Simulation summary

| Compound | Space group | Theory | Bulk modulus B [GPa] |
|---|---|---|---|
| tetragonal Ba₂CaTcO₆ | I4/m | PET-OMat-S (machine-learned potential) | 110 |
| Ga2SSeTe | Cm | HSE06 | 28 |
| hexagonal RhCo₆Pt | P-6m2 | r2SCAN | 229 |
| trigonal InGaWO₆ | P-31c | r2SCAN | 181 |